Simulation summary

With r²SCAN+rVV10, we obtain for Zn2NbTiZr8Sb4 (space group No. 5) a density of 7.42 g/cm3, a formation energy ΔE_cp relative to the most competing phases of 68 meV/atom, an atomisation energy per atom of 5.23 eV atom⁻¹ and a DOS at E_F of 0.56 per eV per atom.